Calculations on K2Mg3GeAs4 (space group C222) with r2SCAN+rVV10 yield a 3p-projected electron count per K site in the occupied bands of 6.0, a centroid of the occupied K 3p PDOS (E_VBM = 0) of -14.37 eV, a 4s-projected electron count per Ge site in the occupied bands of 1.3, a centroid of the occupied Ge 4s PDOS (E_VBM = 0) of -9.19 eV, a 4p-projected electron count per Ge site in the occupied bands of 2.6 and a 4s-projected electron count per As site in the occupied bands of 1.8.
Calculations on Zr3GeO8 (space group I-42m) with r2SCAN meta-GGA yield a 2p-projected electron count per O site in the occupied bands of 4.9 and a centroid of the occupied O 2p PDOS (E_VBM = 0) of -2.37 eV.